DFT results

Crystal; Space group; Case; Theory; IP [eV]
Ba4TeSe2S(013) surface; Imma; outermost layer half a layer of Ba, subsurface Te2SeS, from the bulk band edges; HSE; 4.25